HSE06 gives Sr at the Hf position next to Ti at the Hf position in monoclinic hafnium dioxide (remark: the host may rearrange around Sr_Hf–Ti_Hf(+1); a lower state of Sr_Hf–Ti_Hf(+1) may be missing; the host may rearrange around Sr_Hf(+1)) an association energy for (Sr_{Hf}–Ti_{Hf})^+1 formed from Sr_{Hf}^+1 + Ti_{Hf}^0 (positive if bound) of 0.74 eV.